Calculated properties

r2SCAN run on BaAsF5 in Pbcm, #57 finished: percent change in lattice parameter a per 1% change in volume = 0.34, per cent change in b-axis length for a unit-cell volume change of 1 per cent = 0.45, percent c-axis strain at 1% volumetric strain = 0.21
r2SCAN run on ZrSiS in P4/nmm finished: percent change in lattice parameter a per 1% change in volume = 0.28, percent c-axis strain at 1% volumetric strain = 0.44
r2SCAN run on t-ZrO2 finished: percent change in lattice parameter a per 1% change in volume = 0.24, percent c-axis strain at 1% volumetric strain = 0.51
r2SCAN run on Y2TeO6 in P212121 finished: percent change in lattice parameter a per 1% change in volume = 0.27, per cent change in b-axis length for a unit-cell volume change of 1 per cent = 0.36, percent c-axis strain at 1% volumetric strain = 0.38
r2SCAN run on Ca3GeN3 in R-3, #148 finished: percent change in lattice parameter a per 1% change in volume = 0.31, percent c-axis strain at 1% volumetric strain = 0.38
r2SCAN run on MgZnO2 in I-42d, #122 finished: percent change in lattice parameter a per 1% change in volume = 0.35, percent c-axis strain at 1% volumetric strain = 0.29
r2SCAN run on Sc4ZrN4 in I4/m, #87 finished: percent change in lattice parameter a per 1% change in volume = 0.35, percent c-axis strain at 1% volumetric strain = 0.30
r2SCAN run on Mg3MoO6 in R3, #146 finished: percent change in lattice parameter a per 1% change in volume = 0.30, percent c-axis strain at 1% volumetric strain = 0.39
r2SCAN run on Ag2ZnIn2S5 in Cm, #8 finished: percent change in lattice parameter a per 1% change in volume = 0.28, per cent change in b-axis length for a unit-cell volume change of 1 per cent = 0.36, percent c-axis strain at 1% volumetric strain = 0.35
r2SCAN run on Nd2Cu2Cd in Cmmm, #65 finished: percent change in lattice parameter a per 1% change in volume = 0.10, per cent change in b-axis length for a unit-cell volume change of 1 per cent = 0.34, percent c-axis strain at 1% volumetric strain = 0.56
r2SCAN run on Ba3Ta2O7 in I4/mmm, #139 finished: percent change in lattice parameter a per 1% change in volume = 0.30, percent c-axis strain at 1% volumetric strain = 0.41
r2SCAN run on Gd7YO12 in I212121, #24 finished: percent change in lattice parameter a per 1% change in volume = 0.33, per cent change in b-axis length for a unit-cell volume change of 1 per cent = 0.34, percent c-axis strain at 1% volumetric strain = 0.33
r2SCAN+rVV10 run on Ge4As2Te7 in R-3m, #166 finished: percent change in lattice parameter a per 1% change in volume = 0.20, percent c-axis strain at 1% volumetric strain = 0.61
r2SCAN+rVV10 run on CuIn3Sb2Te2 in P-4m2, #115 finished: percent change in lattice parameter a per 1% change in volume = 0.34, percent c-axis strain at 1% volumetric strain = 0.33
r2SCAN run on BaZr2F10 in C2/c, #15 finished: percent change in lattice parameter a per 1% change in volume = 0.42, per cent change in b-axis length for a unit-cell volume change of 1 per cent = 0.40, percent c-axis strain at 1% volumetric strain = 0.15
r2SCAN run on CuAu-ordered GaAlAs2 finished: percent change in lattice parameter a per 1% change in volume = 0.34, percent c-axis strain at 1% volumetric strain = 0.33
r2SCAN+U run on TiVO3 in R-3, #148 finished: percent change in lattice parameter a per 1% change in volume = 0.28, percent c-axis strain at 1% volumetric strain = 0.45
r2SCAN run on TmCuSi in P63/mmc, #194 finished: percent change in lattice parameter a per 1% change in volume = 0.19, percent c-axis strain at 1% volumetric strain = 0.62
r2SCAN run on ZnZrO3 in R-3c, #167 finished: percent change in lattice parameter a per 1% change in volume = 0.21, percent c-axis strain at 1% volumetric strain = 0.58
r2SCAN run on CaRhO3 in Cmcm finished: percent change in lattice parameter a per 1% change in volume = 0.27, per cent change in b-axis length for a unit-cell volume change of 1 per cent = 0.49, percent c-axis strain at 1% volumetric strain = 0.25
r2SCAN run on chalcopyrite TlCuS2 in I-42d finished: percent change in lattice parameter a per 1% change in volume = 0.33, percent c-axis strain at 1% volumetric strain = 0.34
r2SCAN+U run on TaWO5 in C2/c finished: percent change in lattice parameter a per 1% change in volume = 0.36, per cent change in b-axis length for a unit-cell volume change of 1 per cent = 0.19, percent c-axis strain at 1% volumetric strain = 0.57
r2SCAN run on BaSrTi2O6 in I4mm, #107 finished: percent change in lattice parameter a per 1% change in volume = 0.17, percent c-axis strain at 1% volumetric strain = 0.66
r2SCAN run on Ca5Pt2 in C2/c finished: percent change in lattice parameter a per 1% change in volume = 0.42, per cent change in b-axis length for a unit-cell volume change of 1 per cent = 0.40, percent c-axis strain at 1% volumetric strain = 0.18